First-principles data

- Ti4InAlC2 (space group P-6m2, No. 187): DFT-PBE mean density of states in a window of roughly ±0.2 eV centred on EF 0.325 states/eV per atom